B5 Pd1 Pt8 (No. 12) by r2SCAN → interband part of Im ε(ω) at a photon energy of 3 eV 15, interband part of Im ε(ω) at a photon energy of 5 eV 12
Nb2 Si1 V3 (No. 194) by r2SCAN → interband part of Im ε(ω) at a photon energy of 0.5 eV 96, interband part of Im ε(ω) at a photon energy of 0.75 eV 59, interband part of Im ε(ω) at a photon energy of 1 eV 47, interband part of Im ε(ω) at a photon energy of 1.25 eV 42, interband part of Im ε(ω) at a photon energy of 1.5 eV 37, interband part of Im ε(ω) at a photon energy of 2 eV 29
Al2 Pt3 Zr1 (No. 194) by r2SCAN → interband part of Im ε(ω) at a photon energy of 3 eV 13, interband part of Im ε(ω) at a photon energy of 5 eV 11
Ir8 La3 Y1 (No. 160) by r2SCAN → interband part of Im ε(ω) at a photon energy of 0.5 eV 89, interband part of Im ε(ω) at a photon energy of 0.75 eV 70, interband part of Im ε(ω) at a photon energy of 1 eV 58, interband part of Im ε(ω) at a photon energy of 1.25 eV 57, interband part of Im ε(ω) at a photon energy of 1.5 eV 54, interband part of Im ε(ω) at a photon energy of 2 eV 27